{"formula": "BaCu2S2", "sg": "I4/mmm", "xc": "DFT-r2SCAN", "net magnetic moment [μB per atom]": 0.00}
{"formula": "LaRhSe", "sg": "P213", "xc": "r2SCAN+rVV10", "volume [Å³ per atom]": 23.0}
{"formula": "CdRuZr2", "sg": "Fm-3m", "xc": "DFT-r2SCAN", "volume [Å³ per atom]": 19.4}
{"formula": "Ag5F12Li2", "sg": "Pnnn", "xc": "DFT-r2SCAN", "net magnetic moment [μB per atom]": 0.05}